{"compound": "TiMoC (110) surface", "space_group": "I41md", "system": "film thickness 6.0 Å", "method": "BEEF-vdW", "work function [eV]": 3.74}